First-principles data

## Nb4InC2Bi in P-6m2, (11-20) surface, 6.5 Å film
HSE06 results
average DOS within approximately ±0.2 eV of the Fermi level: 0.475 states/eV per atom

## (112̄0)-oriented C2 Sb2 Ti3 V1 surface in #156, 8.0 Å thick layer
LDA results
average DOS within approximately ±0.2 eV of the Fermi level: 0.569 states/eV per atom

## Co1 Ta1 Te5 in #63, 2D sheet, 2L
r2SCAN results
average DOS within approximately ±0.2 eV of the Fermi level: 0.489 states/eV per atom

## Hf1 Mo1 Si1 in #189
PBEsol results
average DOS within approximately ±0.2 eV of the Fermi level: 1.016 states/eV per atom
Hill shear modulus: 95.79 GPa
Young's modulus E in the Hill approximation: 247.1 GPa
C11: 323.6 GPa
C12: 131.7 GPa
C13: 149.4 GPa

## Mg2Sc2Ir4B in I4/mmm
LDA results
average DOS within approximately ±0.2 eV of the Fermi level: 0.273 states/eV per atom

## (101̄0)-oriented Hf1 Ru3 Zr2 surface in #164, 3.9 Å thick layer
PBEsol results
average DOS within approximately ±0.2 eV of the Fermi level: 1.006 states/eV per atom

## Cu2 Ga1 Ge1 La1 in #129
PBEsol results
average DOS within approximately ±0.2 eV of the Fermi level: 0.421 states/eV per atom

## Hf2 Nb1 Te2 in #139, 2D sheet, 2L
r2SCAN+D3(BJ) results
remark: doubtful
average DOS within approximately ±0.2 eV of the Fermi level: 0.506 states/eV per atom

## (0001)-oriented Ru1 V2 surface in #164, 13.3 Å thick layer
PBEsol results
average DOS within approximately ±0.2 eV of the Fermi level: 0.949 states/eV per atom

## Cu1 O4 Ru1, thin (010)-oriented layer, thickness ≈ 9 Å, indexed as {100} in the underlying tetragonal cell
r2SCAN results
average DOS within approximately ±0.2 eV of the Fermi level: 0.530 states/eV per atom

## (100)-oriented Al2 Ta3 surface in #127, 6.9 Å thick layer
LDA results
average DOS within approximately ±0.2 eV of the Fermi level: 0.801 states/eV per atom

## (110)-oriented B6 Y1 surface in #221, 11.5 Å thick layer
LDA results
average DOS within approximately ±0.2 eV of the Fermi level: 0.187 states/eV per atom